Computed values

DFT (r2SCAN) predicts that Cs2AcF6 in P-62m has a theoretical whole band gap of the insulating spin of 7.86 eV. DFT (r2SCAN) gives Ca3Ce2PaP6 in C2/m a theoretical whole band gap of the insulating spin of 1.01 eV. r²SCAN+U+rVV10 gives K₃AgMn₂Cl₉ in No. 164 a theoretical whole band gap of the insulating spin of 4.25 eV. DFT (r2SCAN) predicts that Tl₃Mn₃VS₈ in No. 166 has a theoretical whole band gap of the insulating spin of 0.75 eV. DFT (r2SCAN) predicts that Na₃CrZr₂S₆ in No. 12 has a theoretical whole band gap of the insulating spin of 0.23 eV. DFT (r2SCAN) gives La₂MgIrO₆ in No. 148 a theoretical whole band gap of the insulating spin of 2.95 eV. DFT (r2SCAN) gives Rb₂CdPuO₆ in No. 225 a theoretical whole band gap of the insulating spin of 2.20 eV. DFT (r2SCAN) gives Fr₄NaCd₃F₁₂ in No. 229 a theoretical whole band gap of the insulating spin of 5.20 eV. r²SCAN+U predicts that NaCu₃Ru₄O₁₂ in No. 204 has a theoretical whole band gap of the insulating spin of 0.94 eV. r²SCAN+rVV10 gives Rb₂Ce₂ScS₆ in No. 12 a theoretical whole band gap of the insulating spin of 2.33 eV. r²SCAN+U predicts that MnPaGe2O8 in I-4m2 has a theoretical whole band gap of the insulating spin of 3.48 eV. DFT (r2SCAN) gives KHgCdF₆ in No. 149 a theoretical whole band gap of the insulating spin of 4.11 eV. r²SCAN+U gives SrCa₇Mn₆Ti₂O₂₃ in No. 1 a theoretical whole band gap of the insulating spin of 2.77 eV. r²SCAN+U+rVV10 gives CsV₂Cl₈ in No. 12 a theoretical whole band gap of the insulating spin of 4.39 eV. r²SCAN+rVV10 predicts that KBeTiTe3 in P21/m has a theoretical whole band gap of the insulating spin of 0.79 eV. DFT (r2SCAN) predicts that BaCo4Sb12 in Im-3 has a theoretical whole band gap of the insulating spin of 0.84 eV. r²SCAN+U+rVV10 predicts that Rb₃CdCr₂Cl₉ in No. 164 has a theoretical whole band gap of the insulating spin of 4.73 eV. DFT (r2SCAN) predicts that K2Am3O6 in C2/m has a theoretical whole band gap of the insulating spin of 4.90 eV. r²SCAN+U predicts that Sr₂CoHfO₆ in No. 123 has a theoretical whole band gap of the insulating spin of 0.93 eV. DFT (r2SCAN) predicts that Ba₃Pt₂ScO₉ in No. 164 has a theoretical whole band gap of the insulating spin of 1.11 eV. DFT (r2SCAN) predicts that Ag₆SbF₁₂ in No. 148 has a theoretical whole band gap of the insulating spin of 1.22 eV. r²SCAN+U gives AgCoMnCl6 in P-31c a theoretical whole band gap of the insulating spin of 2.93 eV. DFT (r2SCAN) gives Fr₂In(IO₃)₆ in No. 148 a theoretical whole band gap of the insulating spin of 4.04 eV. r²SCAN+U gives NpPu₂F₁₁ in No. 72 a theoretical whole band gap of the insulating spin of 5.16 eV.